Crystal; Symmetry; Theory; Remark; ΔH_mix relative to Zr2O (Pnnm) and Hf2O (Pnnm) [meV atom⁻¹]
ordered Hf1.5Zr0.5O; No. 12; MACE-MPA-0 (machine-learned potential); doubtful; 2.212